DFT results

## rhombohedral TeSeO6 in R-3, #148, +1.2% axial strain in the [0001] direction
HSE06 results
computed bandgap energy: 2.47 eV

## orthorhombic AsOF in Pna21, #33
r²SCAN-L results
computed bandgap energy: 4.27 eV